Computed values

| Crystal | Case | Method | Remark | Shortest distance from the molecule's C to the surface's H [Å] | Height of the precursor's Ru above the undisturbed layer's top heavy atom [Å] | Net Bader charge of the adsorbed molecule [e] |
|---|---|---|---|---|---|---|
| amorphous SiO₂ with a methylated surface, used as a model of SiOCH, having 2.8 Si-CH₃ and 1.4 OH per square nanometer | bis(ethylcyclopentadienyl)ruthenium adsorbed on a full inhibitor layer of butyltrihydroxysilane (bound by Si(nBu)(OH)3 → SiC4H11O3* + H*; 2.8 per nm²), less one molecule per cell,, 1.45 nm² periodic slab model | r²SCAN+rVV10 | one patch of a glass that a learned potential made; the slab may have a lower form | 2.57 | -0.5 | 0.02 |